First-principles data

r2SCAN+rVV10 run on Ce-doped polar orthorhombic ZrO2 (Pca2₁) with Ce on 6.25% of cation sites, uniform switching through the tetragonal structure, (111) film, ε_biax = 0%, one quasirandom Zr30Ce2O64 cell finished: transition-state volume per cation = 34.36 Å3, calculated band-gap energy (at the transition state) = 2.6 eV
r2SCAN+rVV10 run on wurtzite AlN with 8.33% La on the cation sublattice, (0001) film, 0% epitaxial strain, one Al44La4N48 SQS supercell finished: unit-cell volume per cation site = 22.21 Å3, lattice parameter ratio c/a = 1.596, mean u parameter = 0.3828, mean in-plane stress (tensile positive) = 0.0 GPa
r2SCAN+rVV10 run on polar orthorhombic (Pca21) ZrO2 with In on 6.25% of the cation sites and compensating vacancies on 1.56% of the O sites, (001) film, -2% epitaxial strain, one Zr30In2O63 SQS supercell finished: unit-cell volume per cation site = 33.16 Å3, mean anion polar displacement (fluorite reference) = 0.282 Å, mean in-plane stress (tensile positive) = -9.5 GPa
r2SCAN+rVV10 run on polar orthorhombic (Pca21) ZrO2 with Y on 6.25% of the cation sites and Nb on 6.25% of the cation sites, stress-free, one quasi-random Zr28Y2Nb2O64 cell, uniform polarization reversal through the tetragonal structure finished: transition-state volume per cation = 34.18 Å3, calculated band-gap energy (at the transition state) = 3.8 eV
r2SCAN+rVV10 run on Si-doped, O-deficient polar orthorhombic Pca2_1 HfO2 with Si on 6.25% of cation sites and uncompensated vacancies on 3.12% of O sites, stress-free, single Hf30Si2O62 special quasirandom structure, collective polarization reversal through the nonpolar tetragonal intermediate (remark: the tetragonal structure is distorted) finished: transition-state volume per cation = 32.97 Å3, calculated band-gap energy (at the transition state) = 1.9 eV
r2SCAN+rVV10 run on polar orthorhombic (Pca21) Hf0.5Zr0.5O2 with Sb on 6.25% of the cation sites and compensating vacancies on 1.56% of the O sites, stress-free, single Hf15Zr15Sb2O63 special quasirandom structure, collective polarization reversal through the nonpolar tetragonal intermediate (remark: the tetragonal structure is distorted) finished: transition-state volume per cation = 33.88 Å3, calculated band-gap energy (at the transition state) = 2.9 eV
r2SCAN+rVV10 run on polar orthorhombic (Pca21) ZrO2 with Ba on 3.12% of the cation sites and compensating vacancies on 1.56% of the O sites, (001) film at -1% biaxial strain, one quasi-random Zr31BaO63 cell, uniform polarization reversal with the polar and spacer layers swapping roles finished: transition-state volume per cation = 33.87 Å3, calculated band-gap energy (at the transition state) = 4.3 eV
r2SCAN+rVV10 run on polar orthorhombic (Pca21) Hf0.5Zr0.5O2 with Ce on 6.25% of the cation sites, stress-free, one quasi-random Hf15Zr15Ce2O64 cell finished: unit-cell volume per cation site = 33.99 Å3, mean anion polar displacement (fluorite reference) = 0.280 Å
r2SCAN+rVV10 run on wurtzite GaN alloyed with Ca and Sn at 12.5% and 12.5% of the cation sites, respectively, zero external stress, random alloy modelled by one Ga36Ca6Sn6N48 SQS finished: unit-cell volume per cation site = 24.91 Å3, lattice parameter ratio c/a = 1.608, mean u parameter = 0.3804
r2SCAN+rVV10 run on polar orthorhombic (Pca21) HfO2 with Nd on 6.25% of the cation sites and compensating vacancies on 1.56% of the O sites, stress-free, one quasi-random Hf30Nd2O63 cell, lowest unconstrained path found for polarization reversal in 32 formula units (remark: 4f levels left out) finished: transition-state volume per cation = 33.33 Å3, calculated band-gap energy (at the transition state) = 4.0 eV
r2SCAN+rVV10 run on wurtzite AlN with 8.33% Y on the cation sublattice, (0001) film, 0% epitaxial strain, one Al44Y4N48 SQS supercell finished: unit-cell volume per cation site = 21.79 Å3, lattice parameter ratio c/a = 1.586, mean u parameter = 0.3845, mean in-plane stress (tensile positive) = 0.0 GPa
r2SCAN+rVV10 run on wurtzite GaN with 16.7% La on the cation sublattice, uniform switching path through layered-hexagonal, (0001) film, ε_biax = +1%, one quasirandom Ga40La8N48 cell finished: transition-state volume per cation = 25.84 Å3, c/a ratio in the transition-state geometry = 1.593, calculated band-gap energy (at the transition state) = 1.4 eV
r2SCAN+rVV10 run on cation-anion co-doped Hf0.5Zr0.5O2 (Sc on 6.25% of metal sites, F on 3.12% of anion sites) in the antipolar orthorhombic Pbca phase, zero external stress, random alloy modelled by one Hf15Zr15Sc2O62F2 SQS finished: unit-cell volume per cation site = 33.26 Å3
r2SCAN+rVV10 run on tetragonal P42/nmc Hf0.25Zr0.75O2 with Ge substituting 3.12% of the cations, zero external stress, random alloy modelled by one Zr24Hf7GeO64 SQS finished: unit-cell volume per cation site = 33.35 Å3
r2SCAN+rVV10 run on wurtzite Al0.75Sc0.25N with 8.33% Y on the cation sublattice, uniform switching path through layered-hexagonal, (0001) film, ε_biax = -1%, one quasirandom Al32Sc12Y4N48 cell finished: transition-state volume per cation = 21.16 Å3, c/a ratio in the transition-state geometry = 1.422, calculated band-gap energy (at the transition state) = 1.9 eV
r2SCAN+rVV10 run on wurtzite ZnO with Ca on 8.33% of the cation sites, (0001) film at -2% biaxial strain, one quasi-random Zn44Ca4O48 cell finished: unit-cell volume per cation site = 23.72 Å3, lattice parameter ratio c/a = 1.663, mean u parameter = 0.3718, mean in-plane stress (tensile positive) = -3.9 GPa
r2SCAN+rVV10 run on antipolar orthorhombic (Pbca) HfO2 with Y on 6.25% of the cation sites and compensating vacancies on 1.56% of the O sites, stress-free, one quasi-random Hf30Y2O63 cell finished: unit-cell volume per cation site = 33.32 Å3
r2SCAN+rVV10 run on Er-doped layered hexagonal AlN (33.3% of cation sites, layers held flat), zero external stress, random alloy modelled by one Al32Er16N48 SQS finished: unit-cell volume per cation site = 24.09 Å3, lattice parameter ratio c/a = 1.289
r2SCAN+rVV10 run on polar orthorhombic (Pca21) HfO2 with La on 6.25% of the cation sites and compensating vacancies on 1.56% of the O sites, (111) film, +1% epitaxial strain, one Hf30La2O63 SQS supercell finished: unit-cell volume per cation site = 34.18 Å3, mean anion polar displacement (fluorite reference) = 0.269 Å, mean in-plane stress (tensile positive) = 3.6 GPa
r2SCAN+rVV10 run on zinc blende AlN with Dy on 16.7% of the cation sites, stress-free, one quasi-random Al40Dy8N48 cell finished: unit-cell volume per cation site = 22.92 Å3
r2SCAN+rVV10 run on m-Hf0.5Zr0.5O2 (P21/c), epitaxially strained to the (011) plane of the polar phase at +1% biaxial strain, in its own lowest-energy orientation, single Hf16Zr16O64 SQS finished: unit-cell volume per cation site = 34.47 Å3, mean in-plane stress (tensile positive) = -0.3 GPa
r2SCAN+rVV10 run on polar orthorhombic (Pca21) Hf0.5Zr0.5O2 with Sb on 18.8% of the cation sites and compensating vacancies on 4.69% of the O sites, zero external stress, random alloy modelled by one Hf13Zr13Sb6O61 SQS finished: unit-cell volume per cation site = 34.66 Å3, mean anion polar displacement (fluorite reference) = 0.238 Å
r2SCAN+rVV10 run on wurtzite AlN with 33.3% Sc on the cation sublattice, (0001) film, -2% epitaxial strain, one Al32Sc16N48 SQS supercell finished: unit-cell volume per cation site = 22.63 Å3, lattice parameter ratio c/a = 1.600, mean u parameter = 0.3844, mean in-plane stress (tensile positive) = -6.4 GPa
r2SCAN+rVV10 run on tetragonal (P42/nmc) HfO2:Ba with Ba at a cation-site fraction of 3.12% and compensating V_O at an O-site fraction of 1.56%, epitaxially strained to the (111) plane of the polar phase at -2% biaxial strain, in its own lowest-energy orientation, single Hf31BaO63 SQS (remark: the tetragonal cell is distorted, and is tetragonal only on average) finished: unit-cell volume per cation site = 33.02 Å3, mean in-plane stress (tensile positive) = -4.7 GPa